r²SCAN+rVV10 predicts that monoclinic Cs₃NaAu₂As₂ in Pm has a mean atoms-in-molecules (AIM) basin volume for Cs of 37.0 Å^3, a mean atoms-in-molecules (AIM) basin volume for Na of 13.1 Å^3, a mean atoms-in-molecules (AIM) basin volume for Au of 31.4 Å^3 and a mean atoms-in-molecules (AIM) basin volume for As of 39.5 Å^3.